Within DFT-PBE, ordered Hf0.5Ti0.5NiSn (space group No. 31) (remark: doubtful) is found to have an electron effective mass of 0.65 m₀. Within r2SCAN+D3(BJ), ordered In0.5Ga0.5S0.5Se0.5 (space group No. 8) is found to have an electron effective mass of 0.17 m₀. Within DFT (LDA), InGaSc6N8 (space group Fmm2) is found to have an electron effective mass of 0.70 m₀. Within PBE+D3, Mg3SnSi2N6 (space group P31m) is found to have an electron effective mass of 0.21 m₀. Tl2O (thallium oxide) (space group No. 166) was studied in r2SCAN+rVV10, where its electron effective mass equals 0.17 m₀. CdTiCl6 (space group C2) was studied in PBE+D3(BJ) (remark: doubtful), where its electron effective mass equals 2.46 m₀. Within PBE+D3(BJ), a sheet of BiAsSe2Te (space group R3m) (3 layers) is found to have an electron effective mass of 0.09 m₀. Within BLYP+D3(BJ), a 2D form of BiSbSeTe2 (space group No. 12) (1 ML) is found to have an electron effective mass of 0.10 m₀. Li2Zn3Te4 (lithium zinc telluride) (space group No. 215) was studied in DFT-PBEsol, where its electron effective mass equals 0.11 m₀. ordered YGa0.5Al0.5N2 (space group No. 8) was studied in DFT-PBE, where its electron effective mass equals 0.20 m₀. A 2D form of ordered InTe0.5Se0.5 (space group No. 160) (2 layers thick) was studied in PBE+D3(BJ), where its electron effective mass equals 0.14 m₀. Within DFT-PBE, Sc5InN6 (scandium indium nitride) (space group No. 12) is found to have an electron effective mass of 0.28 m₀. InAl3Ga2N6 (indium aluminum gallium nitride) (space group No. 6) was studied in DFT-PBE, where its electron effective mass equals 0.21 m₀. GaBAl6N8 (space group No. 6) was studied in DFT-PBEsol, where its electron effective mass equals 0.34 m₀. Within DFT-r2SCAN, MgZnGeS4 (space group No. 74) (remark: doubtful: the gap is so narrow that the bands may be inverted) is found to have an electron effective mass of 0.57 m₀. Cs2PtCl5F (space group No. 107) was studied in DFT-r2SCAN, where its electron effective mass equals 1.07 m₀. Within GLLB-SC, W2MoS5Se (space group No. 8) (remark: doubtful) is found to have an electron effective mass of 0.65 m₀. Mg4ZnCd2O7 (space group Cm) was studied in DFT-r2SCAN, where its electron effective mass equals 0.28 m₀. Within DFT-PBE, ScBiO2Se (space group No. 63) is found to have an electron effective mass of 0.55 m₀. Within DFT-PBEsol, CsKAg2TiTe4 (space group No. 28) (remark: doubtful) is found to have an electron effective mass of 1.45 m₀. Within DFT-PBEsol, Ge3N4 (space group No. 220) is found to have an electron effective mass of 0.21 m₀. HfSnGeSiO8 (space group C2) was studied in DFT (LDA), where its electron effective mass equals 0.72 m₀. Within GLLB-SC, ordered GaTe0.5Se0.5 (space group No. 8) is found to have an electron effective mass of 0.22 m₀. Within rev-vdW-DF2, a sheet of Sn2SSe3 (space group Pm) (2 layers) (remark: doubtful) is found to have an electron effective mass of 0.33 m₀. Within DFT-r2SCAN, ordered Sn0.2Si0.4Ge0.4 (space group No. 8) is found to have an electron effective mass of 0.26 m₀. Within optB88-vdW, a 2D form of PbS (lead sulfide) is found to have an electron effective mass of 0.17 m₀. Within DFT-PBE, Al4As3P (space group P-43m) is found to have an electron effective mass of 0.31 m₀. Within DFT (LDA), Al5InP3As3 (space group Cm) (remark: doubtful) is found to have an electron effective mass of 0.33 m₀. As4S2Se2BrCl3 (space group Pm) was studied in PBE+D3(BJ), where its electron effective mass equals 0.39 m₀. Cs5AgSe2S (space group Cm) was studied in PBEsol+D3, where its electron effective mass equals 0.30 m₀. cubic antiperovskite Ca3NP was studied in DFT-PBEsol, where its electron effective mass equals 0.28 m₀. Within r2SCAN+D3(BJ)-ATM, Mo3S4Se2 (space group No. 8) (remark: doubtful) is found to have an electron effective mass of 0.59 m₀.